| crystal | case | theory | remark | result |
|---|---|---|---|---|
| N_O defect in a-In-Ga-O (In/Ga = 1/2) | at an O site originally bonded to Ga at 1.78 Å, In at 2.05 Å, In at 2.12 Å | HSE06 (relaxed in HSE06) | a learned potential made the glass; not checked against measurements, and a related check on crystals missed; one site in one model; includes a lasting rearrangement of the glass | charge-state transition level (+1/0) under the CBM 2.05 eV; charge-state transition level (+1/-1) referenced to the VBM 1.60 eV; charge-state transition level (+1/0) referenced to the VBM 0.79 eV |
| hydroxylated w-ZnO(0001) with a bridging OH coverage of 5.6 nm⁻² | C atom (in C5H7O2; bonded to O and 2 C; one of 2 alike) of reacted acetylacetone (enol) (split into C5H7O2 (on Zn) and H (on O)), coverage 0.92 per nm² | HSE06 ΔSCF on r2SCAN+rVV10 geometries | not checked against measurements; the slab has an unscreened polarization field; other products may be lower; less sure, as electrons probably drifted into a level that the hole pulls down | C 1s core-level binding energy shift ΔEB referenced to C bonded to O and 2 C in the free Hacac molecule (1.25, 1.43 and 1.50 Å from its heavy neighbors) -2.37 eV |